Calculated properties

Ir2TlPb2 in P-3m1, -1.2% uniaxial strain along [0001] by r2SCAN (remark: doubtful: it includes the strain energy of another functional's geometry) -> E_strain 0.445 meV atom⁻¹
Pt2CuAl in P4/mmm, +3% uniaxial strain along [110], other dimensions held by EAM (force field) (remark: doubtful: it relaxed to a cell whose proportions differ from the given one's by over 8%) -> E_strain 11.17 meV atom⁻¹, uniaxial stress (tension positive) 8.226 GPa
AlInB2Sb4 in P-4m2, +1% biaxial strain in the (110) plane by PET-OMat-S (machine-learned potential) -> E_strain 1.205 meV atom⁻¹, average in-plane stress (σxx + σyy)/2 (tensile > 0) 0.806 GPa
GaBNAs in No. 187, +2% uniaxial strain along [11-20], other dimensions held by LDA -> E_strain 7.465 meV atom⁻¹, uniaxial stress (tension positive) 7.590 GPa
Ga3AlAs4 in No. 8, -4.5% biaxial strain in the (010) plane, other dimensions held by MACE-MPA-0 (machine-learned potential) -> E_strain 56.84 meV atom⁻¹, average in-plane stress (σxx + σyy)/2 (tensile > 0) -9.264 GPa
RuCo2NiSi8 in Pmmm, -0.75% biaxial strain in the (001) plane by GFN1-xTB (tight binding) -> E_strain 1.041 meV atom⁻¹, average in-plane stress (σxx + σyy)/2 (tensile > 0) -1.540 GPa
Hg2ZnTe3 in No. 44, -2.25% uniaxial strain along [100], other dimensions held by MACE-MPA-0 (machine-learned potential) -> E_strain 3.457 meV atom⁻¹, uniaxial stress (tension positive) -1.448 GPa
CuCoPtNi in Pmmm, +1.5% biaxial strain in the (100) plane, other dimensions held by PBEsol (remark: doubtful: it includes the strain energy of another functional's geometry) -> E_strain -9.209 meV atom⁻¹